reaction MoH2(EtCp)2* → MoH2(cyclo[C(CHCH3)CHCHCHCH])(EtCp)* + H* on Mo(110) precovered with 9.1 NH per nm², slab cell with a surface area of 1.75 nm² by RPBE//rev-vdW-DF2 (remark: the layer rearranges into a higher form than its reference, and a lower one may exist; an adsorbate's ring lies on the surface, and has nearly left its metal; the layer has a lower arrangement that the search missed; the reactant is unbound in this method, so this means little) => barrier height from the adsorbed reactant to the transition state 0.73 eV
O vacancy with added NH near the interface of SiO2 on Si(001) (model 2), at a depth of 1.4 Å in amorphous SiO<sub>2</sub> from interface 1 by HSE06 (remark: one site in one model) => spin-only total magnetic moment of the supercell, charge state 0 0.00 μB
amorphous InGa<sub>3</sub>Zn<sub>2</sub>O<sub>8</sub> capped with amorphous HfO<sub>2</sub>, Ga atom (bonded to 3 O at 1.80 to 1.95 Å and 1 N at 1.92 Å; bonded to the added N; 1.9 Å into the amorphous InGa3Zn2O8 from the interface) at an O vacancy with 2 N in place of 2 O beside it (charge +6; 0.5 Å into the amorphous InGa3Zn2O8 from the interface) in a stack by HSE06 ΔSCF (remark: atoms' shifts narrowly missed their lab check; one small model of the interface; includes a wider rearrangement of the stack; an unsure alignment; atoms move off their sites; the defect has rebonded away from its first site) => Ga 2p core-level shift (CLS) referenced to the same atom in the defect-free cell 1.32 eV
amorphous In-Ga-Zn-O (In:Ga:Zn = 10:1:1), Zn atom (bonded to 4 O at 1.92 to 2.02 Å), non-defective cell, melt-quench realization 6 by r2SCAN (remark: such values missed their lab check; a learned potential made the glass) => ⁶⁷Zn NQCC (C_Q) -17.6 MHz, asymmetry parameter η of the electric field gradient tensor 0.87
CoCl on Al/Co-terminated CoAl(110) with 3.3 preadsorbed CH<sub>3</sub>CH(CH<sub>2</sub>)CH<sub>3</sub> per nm², slab cell with a surface area of 0.91 nm² by RPBE//rev-vdW-DF2 (remark: the same calculation in rev-vdW-DF2 missed its lab check on clean surfaces; the program warned about an electronic state) => coverage-induced change in adsorption energy from the clean surface (positive if weaker) -0.09 eV
amorphous In-Ga-Zn-O (In:Ga:Zn = 2:1:2), Zn atom (neighbours O at 1.95, 1.95, 2.01 and 2.08 Å; nearest metal Zn at 3.18 Å; 2.48 Å from the defect) at interstitial H (charge +1; as a hydroxyl; nearest metals Zn at 2.5 Å, Zn at 2.5 Å, Ga at 2.5 Å, In at 2.7 Å and In at 3.2 Å) by LAK on r2SCAN geometries (remark: such values missed their lab check; a learned potential made the glass) => ⁶⁷Zn NQCC (C_Q) -22.6 MHz, asymmetry parameter η of the electric field gradient tensor 0.41
indium zinc oxide (amorphous, 2 In per 1 Zn), In atom (bonded to 6 O at 2.09 to 2.36 Å), non-defective cell, melt-quench realization 8 by r2SCAN (remark: such values missed their lab check, which had only other elements; a learned potential made the glass) => ¹¹⁵In quadrupolar coupling constant C_Q -125 MHz, asymmetry parameter η of the electric field gradient tensor 0.48
O<sub>2</sub> on the bare copper (110) surface, coverage 0.93 × 10¹⁴ cm⁻², molecular state by RPBE (remark: the same calculation in r2SCAN+rVV10 missed its lab check; at best metastable, as a reacted form is lower in r2SCAN+rVV10) => adsorption energy, negative when adsorption is favourable -1.00 eV
amorphous In-Zn oxide (In:Zn = 1:2), O atom (bonded to 1 In and 3 Zn; 3.67 Å from the defect) at interstitial H (charge +1; as a hydroxyl; nearest metals Zn at 2.4 Å, Zn at 2.5 Å, Zn at 2.5 Å, In at 2.6 Å and Zn at 2.6 Å) by LAK on r2SCAN geometries (remark: such values missed their lab check; a learned potential made the glass) => ¹⁷O quadrupolar coupling constant C_Q -1.99 MHz
clean buckled-dimer Ge(100)-p(2×2), reaction SiCl4 → SiCl3* + Cl* (dissociative adsorption), in-plane supercell area 1.28 nm² by HSE06-D3(BJ)//r2SCAN+rVV10 (remark: r2SCAN+rVV10 missed its lab check on barriers) => forward reaction barrier from the adsorbed state 0.44 eV, energy of the transition state above the separated reactants -0.20 eV, activation energy of the reverse reaction 1.57 eV, ΔE‡_overall, largest rise from any state to a subsequent one 0.44 eV
amorphous In-Ga-Zn-O (In:Ga:Zn = 2:3:1), O atom (bonded to 2 Ga and 1 Zn; 2.85 Å from the defect) at an O vacancy holding two H (charge +2; as one H on metal and a hydroxyl; the missing O was bonded to 1 In and 2 Ga; nearest metals Ga at 1.9 Å, In at 1.9 Å, Ga at 3.1 Å, Ga at 3.2 Å and Ga at 3.6 Å) by r2SCAN (remark: not checked against measurements; a learned potential made the glass; includes a lasting rearrangement of the glass; without the cell's charged background, about 0.2 eV higher per unit of positive charge; with the core hole its sign may differ) => initial-state O 1s binding energy relative to the average for oxygen in the defect-free film 0.37 eV, O 1s binding energy shift without final-state effects, relative to the same atom in the absence of the defect 0.07 eV
reactant complex of the gas-phase ligand exchange Rh(EtCp)(CO)2 + AlCl3 → RhCl(CO)2 + Al(EtCp)Cl2, singlet state by r2SCAN-D4//ωB97X-D3(BJ) (remark: not checked against measurements) => ΔH_298 with respect to the isolated reactants -108.5 kJ mol⁻¹
gallium zinc oxide (amorphous, 1 Ga per 1 Zn), Zn atom (bonded to 4 O; 2.51 Å from the defect) at interstitial H (charge -1; as a hydroxyl; nearest metals Zn at 2.4 Å, Zn at 2.5 Å, Ga at 2.6 Å, Zn at 2.7 Å and Ga at 2.9 Å) by r2SCAN (remark: such values missed their lab check; a learned potential made the glass; metals trap two of the electrons) => ⁶⁷Zn NQCC (C_Q) 24.3 MHz, asymmetry parameter η of the electric field gradient tensor 0.29
near-interface V_O for SiO<sub>2</sub> on polar 4H-SiC faces, model 3, 5.3 Å into the amorphous SiO2 from interface 1, the Si face, (0001), of 4H-SiC against SiO2, at a site bonded to 2 Si, Fermi level at the VBM of 4H-SiC, against O2 molecules by HISS (remark: one site in one model; not checked against measurements) => defect formation energy in charge state +1 6.06 eV, defect formation energy in charge state 0 6.42 eV
(101) α-cristobalite SiO<sub>2</sub> bearing 4.9 CH<sub>3</sub> groups bonded to Si per nm², etch step (*O)3Si(CH3) + HF(g) + H2O(g) → (*O)3SiF + CH4(g) + H2O(g) (HF replacing CH3, with H2O as the proton's relay), A<sub>cell</sub> = 1.63 nm² by transition-state theory on r2SCAN+rVV10 (remark: this method missed its lab check on barriers) => base-10 logarithm of the first-order rate constant in s⁻¹ for reaction of the adsorbed reactant at 25 °C -20.5, base-10 logarithm of the first-order rate constant in s⁻¹ for reaction of the adsorbed reactant at 250 °C -7.0, base-10 logarithm of the first-order rate constant in s⁻¹ for reaction of the adsorbed reactant at 600 °C 0.1
Al (space group Fm-3m), interstitial O paired with W substituting for Al, supercell, N<sub>sites</sub> = 108 by RPBE on rescaled r2SCAN geometries (remark: not checked against measurements; may not be converged with the k-mesh) => binding energy E<sub>b</sub> in the most energetically favorable arrangement identified (positive values indicate attraction) 0.041 eV
dicobalt hexacarbonyl tert-butylacetylene adsorbed on bare Pt(111), coverage 0.94 per nm², reacted: split into Co2C12H9O6 (on Pt) and H (on Pt), 2 Co-C and 1 C-H bonds opened by r2SCAN+rVV10 (remark: this method missed its lab check; other products may be lower) => ΔE<sub>ads</sub>, reactive, from the gas phase (exothermic < 0) -6.11 eV
amorphous In-Ga-Zn oxide (In:Ga:Zn = 1:1:2), O atom (bonded to 2 Ga and 1 Zn at 1.86 to 1.93 Å), defect-free, quenched sample 8 by r2SCAN (remark: such values missed their lab check; a learned potential made the glass) => ¹⁷O quadrupolar coupling constant C_Q 5.28 MHz, asymmetry parameter η of the electric field gradient tensor 0.22
the reaction Ni(CH2CHCH2)* + H* → Ni* + CH3CHCH2* on Al-terminated NiAl(100) by harmonic transition-state theory on r2SCAN+rVV10//rev-vdW-DF2 (remark: the same calculation in rev-vdW-DF2 missed its lab check on barriers; a lower minimum lies just before the saddle) => 200 °C forward rate constant per site at unit coverages, log10(k/s⁻¹) -3.5, 300 °C forward rate constant per site at unit coverages, log10(k/s⁻¹) -0.6, 400 °C forward rate constant per site at unit coverages, log10(k/s⁻¹) 1.4
Zr-Al compound ZrAl<sub>3</sub> (space group I4/mmm), D0₂₃, [110] tension, lattice free to relax in all other stress components by r2SCAN (remark: not checked against measurements) => engineering tensile strain at peak stress 17.5 %
dissociation of adsorbed CH<sub>3</sub>CH<sub>2</sub>CH<sub>2</sub>CH into adsorbed CH<sub>3</sub>CH<sub>2</sub>CH<sub>2</sub>C and H on Mo/Si-terminated tetragonal MoSi<sub>2</sub>(110) by RPBE//rev-vdW-DF2 (remark: not checked against measurements) => Δ<sub>r</sub>E for separately adsorbed species -0.24 eV
diamond(100)-(2×1), with one H on each dimer atom, after adsorbing 2.0 HF per nm², 1.01 nm² cell by HSE06//r2SCAN+rVV10 (remark: a rebuilt layer, which a real surface needn't reach; r2SCAN+rVV10 missed its lab check on level shifts) => valence band maximum of the slab's upper half relative to vacuum -5.66 eV, CBM of the slab's upper half vs. vacuum -0.82 eV
NbSi<sub>2</sub> (niobium silicide) (space group P6<sub>2</sub>22), migration of the B interstitial by r2SCAN (remark: not checked against measurements) => activation barrier for 3D migration neglecting zero-point vibrational energy 2.48 eV, zero-point-corrected energy barrier to three-dimensional migration 2.46 eV
near-interface oxygen vacancy in a-HfO<sub>2</sub>/a-SiO<sub>2</sub>, at a depth of 0.8 Å in amorphous SiO<sub>2</sub> from interface 1 by TASK (remark: one site in one model; one charge is only metastable; the same calculation in HSE06 missed its lab check) => thermodynamic transition level ε(0/-1) relative to the valence band maximum of amorphous HfO<sub>2</sub> 5.83 eV
amorphous In-Ga-Zn-O (In:Ga:Zn = 3:1:1), O atom (bonded to 3 In and 1 Ga; 2.60 Å from the defect) at an O vacancy with one H 2.8 Å away (charge -1; as H on metal; the missing O was bonded to 3 In and 1 Ga; the metals nearest to the vacant site are Ga at 1.4 Å, In at 2.0 Å, In at 2.5 Å, In at 3.6 Å and Ga at 3.9 Å) by LAK on r2SCAN geometries (remark: such values missed their lab check; a learned potential made the glass; metals trap two of the electrons, and in HSE06 such forms are almost never as stable as charge +1) => ¹⁷O quadrupolar coupling constant C_Q -2.56 MHz
adsorbed CH<sub>3</sub>CH splitting into adsorbed CH<sub>3</sub> and CH on the η2-CuAl(001) slab (Al/Cu-terminated, axes b < c < a) by r2SCAN+rVV10//rev-vdW-DF2 (remark: not checked against measurements) => Δ<sub>r</sub>E for separately adsorbed species -0.22 eV
amorphous In-Zn oxide (In:Zn = 1:1), O atom (neighbours Zn at 1.89 Å (which has 3 O), Zn at 1.99 Å (4 O), Zn at 2.10 Å (6 O), In at 2.19 Å (6 O); 2.65 Å from the defect) at an O vacancy (charge 0; the missing O was bonded to 1 In and 3 Zn; nearest metals In at 1.9 Å, Zn at 2.0 Å, Zn at 2.3 Å, Zn at 2.4 Å and In at 2.9 Å) by LAK ΔSCF on r2SCAN geometries (remark: not checked against measurements; a learned potential made the glass; it may ionize in a larger cell) => O 1s XPS binding energy shift vs. the mean over O atoms in the defect-free film 0.05 eV
zinc-blende ZnS(110), with one H2S for each top Zn, a third of them split into SH and H, Cl atom (in Cl4Hf; bonded to Hf; Cl-Hf 2.34 Å; one of 2 alike) of reacted HfCl4 (turned into Cl4H2HfS (with H2S from the slab, on S and Zn)), coverage 0.82 per nm² by r2SCAN ΔSCF on r2SCAN+rVV10 geometries (remark: not checked against measurements; the surface is metastable, as it has a lower form; other products may be lower) => Cl 2p3/2 BE shift (reference: Cl attached to Hf in HfCl<sub>4</sub> vapor) -2.53 eV, Cl 2p3/2 BE shift, initial-state part (reference: Cl bonded to Hf in gas-phase HfCl<sub>4</sub>) -1.31 eV, final-state relaxation contribution to the Cl 2p3/2 chemical shift from chlorine bonded to hafnium in the free HfCl<sub>4</sub> molecule -1.22 eV
the gas-phase ligand exchange Ti(CH3)2Cp2 + AlCl3 → Ti(CH3)2CpCl + AlCpCl2 by PW6B95-D3(BJ)//ωB97X-D3(BJ) (remark: not checked against measurements; a lower saddle may exist) => singlet TS enthalpy at 298 K with respect to the isolated reactants (step 1 of 2) 25.5 kJ mol⁻¹
Be (space group P6<sub>3</sub>/mmc), under [0001] uniaxial tensile stress by r2SCAN => separation of the neighboring beryllium atoms pulled apart most under tensile loading to 0% strain 2.212 Å, separation of the neighboring beryllium atoms pulled apart most under tensile loading to 1% strain 2.227 Å, separation of the neighboring beryllium atoms pulled apart most under tensile loading to 2.5% strain 2.248 Å, separation of the neighboring beryllium atoms pulled apart most under tensile loading to 5% strain 2.285 Å, separation of the neighboring beryllium atoms pulled apart most under tensile loading to 7.5% strain 2.320 Å, separation of the neighboring beryllium atoms pulled apart most under tensile loading to 10% strain 2.355 Å
Y<sub>2</sub>O<sub>3</sub> (yttrium oxide) (space group Ia-3), bixbyite (Ia-3), pulled along [110], other stress components allowed to relax by r2SCAN => lowest q = 0 optical-mode frequency at 15% tensile strain, with imaginary frequencies reported as negative 1.78 THz
(2×2)-O_fcc/Ir(111) at θ_O = 0.25, surface O atom (bonded to Ir, and to W of the adsorbate; 0.8 Å above the adsorbate-free surface's top heavy atom) beside intact adsorbed WOCl4, coverage 0.98 × 10¹⁴ cm⁻² by r2SCAN ΔSCF on r2SCAN+rVV10 geometries (remark: its lab check passed, but had no case like this; partly dissociated, with a bond stretched by over 18%; at best metastable, as a reacted form is lower; a bond of the surface opens) => BE(O 1s) relative to the Fermi edge with single-line experimental calibration 529.97 eV